Calculated properties

formula, functional, d(C–C) at the saddle point for the bond being cleaved [angstrom], magnitude of the imaginary frequency at the transition state in the rigid-slab approximation [cm-1], Bader charge on the adsorbate in the transition state (net) [e], change in forward activation energy on including zero-point energy [eV]
"CH3CH2CCHCCHCH(a) → CHCHCCHC(a) + C2H5(a), CoSi2(110), Co/Si termination", rev-vdW-DF2, 2.21, 285, -2.46, -0.08
cyclo[CCCCHCHCH]* → CCHCHCHCC* on Rh(100), rev-vdW-DF2, 1.94, 269, -0.65, -0.08